Simulation summary

We ran HSE06 on r2SCAN+rVV10 geometries on Pbca-Hf0.5Zr0.5O2 (antipolar orthorhombic polymorph) (Hf16Zr16O64 SQS supercell, one configuration, matched to the polar phase's (001) plane at +3% biaxial strain, own lowest-energy orientation) (remark: not checked against measurements) and found that its energy relative to the polar Pca21 film is -11.1 meV per formula unit.
We ran PBEsol on La-substituted polar orthorhombic Hf0.5Zr0.5O2 with La on 6.25% of cation sites and 1.56% of the O sites vacant to compensate it (Hf15Zr15La2O63 SQS supercell, one configuration, matched to the polar phase's (111) plane at -1% biaxial strain, own lowest-energy orientation) (remark: not checked against measurements) and found that its energy relative to the polar Pca21 film is 0.0 meV per formula unit.
When gadolinium-doped ZrO2, monoclinic P21/c polymorph, 6.25% cation-site substitution, 1.56% of O sites vacant as compensation (Zr30Gd2O63 SQS supercell, one configuration, matched to the polar phase's (001) plane at -1% biaxial strain, own lowest-energy orientation) is calculated with HSE06 on r2SCAN+rVV10 geometries (remark: not checked against measurements), the energy relative to the polar Pca21 film is -35.1 meV per formula unit.
We ran r2SCAN+rVV10 on antipolar orthorhombic (Pbca) HfO2 with Ba on 3.12% of the cation sites and compensating vacancies on 1.56% of the O sites (clamped to the polar phase's (001) plane at -3% biaxial strain, in its own lowest orientation, one quasi-random Hf31BaO63 cell) (remark: not checked against measurements) and found that its energy relative to the polar Pca21 film is -93.0 meV per formula unit.
We ran HSE06 on r2SCAN+rVV10 geometries on monoclinic (P21/c) Hf0.5Zr0.5O2 with Y on 6.25% of the cation sites and compensating vacancies on 1.56% of the O sites (clamped to the polar phase's (001) plane at -3% biaxial strain, in its own lowest orientation, one quasi-random Hf15Zr15Y2O63 cell) (remark: not checked against measurements) and found that its energy relative to the polar Pca21 film is -35.7 meV per formula unit.
When Al-substituted polar orthorhombic Hf0.5Zr0.5O2 with Al on 6.25% of cation sites and 1.56% of the O sites vacant to compensate it (Hf15Zr15Al2O63 SQS supercell, one configuration, matched to the polar phase's (001) plane at -2% biaxial strain, own lowest-energy orientation) is calculated with r2SCAN+rVV10 (remark: not checked against measurements), the energy relative to the polar Pca21 film is -18.9 meV per formula unit.
When vacancy-compensated Ca-doped HfO2 in the antipolar Pbca structure, 3.12% Ca on cation sites, 1.56% V_O on O sites (Hf31CaO63 SQS supercell, one configuration, matched to the polar phase's (001) plane at -1% biaxial strain, own lowest-energy orientation) is calculated with PBEsol (remark: not checked against measurements), the energy relative to the polar Pca21 film is -19.7 meV per formula unit.
We ran HSE06 on r2SCAN+rVV10 geometries on tetragonal (P42/nmc) Hf0.5Zr0.5O2 with Ga on 6.25% of the cation sites and compensating vacancies on 1.56% of the O sites (clamped to the polar phase's (001) plane at 0% biaxial strain, in its own lowest orientation, one quasi-random Hf15Zr15Ga2O63 cell) (remark: the same calculation in r2SCAN+rVV10 missed its lab check; the tetragonal cell is distorted, and is tetragonal only on average) and found that its energy relative to the polar Pca21 film is 17.4 meV per formula unit.
We ran PBEsol on monoclinic (P21/c) HfO2 (clamped to the polar phase's (101) plane at -3% biaxial strain, in its own lowest orientation) (remark: not checked against measurements; the monoclinic phase is strongly distorted) and found that its energy relative to the polar Pca21 film is -14.8 meV per formula unit.
We ran LDA on antipolar orthorhombic (Pbca) Hf0.5Zr0.5O2 with Ca on 3.12% of the cation sites and compensating vacancies on 1.56% of the O sites (clamped to the polar phase's (111) plane at +2% biaxial strain, in its own lowest orientation, one quasi-random Zr16Hf15CaO63 cell) (remark: not checked against measurements) and found that its energy relative to the polar Pca21 film is -3.6 meV per formula unit.
We ran PBEsol on HfO2:Si (6.25 cat%) in the monoclinic P21/c phase (Hf30Si2O64 SQS supercell, one configuration, matched to the polar phase's (001) plane at -2% biaxial strain, own lowest-energy orientation) (remark: not checked against measurements) and found that its energy relative to the polar Pca21 film is -50.8 meV per formula unit.
We ran PBEsol on polar orthorhombic (Pca21) ZrO2 with Al on 6.25% of the cation sites and compensating vacancies on 1.56% of the O sites (clamped to the polar phase's (111) plane at 0% biaxial strain, in its own lowest orientation, one quasi-random Zr30Al2O63 cell) (remark: not checked against measurements) and found that its energy relative to the polar Pca21 film is 0.0 meV per formula unit.
We ran LDA on Ti-doped tetragonal ZrO2 (P42/nmc) with 6.25% of the cation sites substituted (Zr30Ti2O64 SQS supercell, one configuration, matched to the polar phase's (111) plane at 0% biaxial strain, own lowest-energy orientation) (remark: the same calculation in r2SCAN+rVV10 missed its lab check) and found that its energy relative to the polar Pca21 film is 11.1 meV per formula unit.
We ran r2SCAN on antipolar orthorhombic (Pbca) Hf0.5Zr0.5O2 with Gd on 6.25% of the cation sites and compensating vacancies on 1.56% of the O sites (clamped to the polar phase's (111) plane at +3% biaxial strain, in its own lowest orientation, one quasi-random Hf15Zr15Gd2O63 cell) (remark: not checked against measurements) and found that its energy relative to the polar Pca21 film is -8.9 meV per formula unit.
When strontium-doped ZrO2, monoclinic P21/c polymorph, 3.12% cation-site substitution, 1.56% of O sites vacant as compensation (Zr31SrO63 SQS supercell, one configuration, matched to the polar phase's (001) plane at 0% biaxial strain, own lowest-energy orientation) is calculated with r2SCAN+rVV10 (remark: not checked against measurements), the energy relative to the polar Pca21 film is -18.2 meV per formula unit.
We ran HSE06 on r2SCAN+rVV10 geometries on vacancy-compensated Mg-doped Hf0.5Zr0.5O2 in the antipolar Pbca structure, 3.12% Mg on cation sites, 1.56% V_O on O sites (Zr16Hf15MgO63 SQS supercell, one configuration, matched to the polar phase's (001) plane at -3% biaxial strain, own lowest-energy orientation) (remark: not checked against measurements) and found that its energy relative to the polar Pca21 film is -82.8 meV per formula unit.